Simulation summary

| formula | system | theory | remark | ΔEIS vs. neutral site + H2(g) [eV] | TS energy referenced to the separated reactants, neutral site and gas-phase H2 [eV] | energy change from the isolated neutral site and gaseous H2 to the final state [eV] |
|---|---|---|---|---|---|---|
| an O vacancy near the interface of amorphous HfO2 on amorphous SiO2 (model 2) | 5.3 Å into the amorphous SiO2 from interface 1, total charge 0, reaction: Si-Si + H2 → Si-H + H-Si | r2SCAN+rVV10 | one path at one site in one model; not checked against measurements | -0.05 | 1.75 | -1.21 |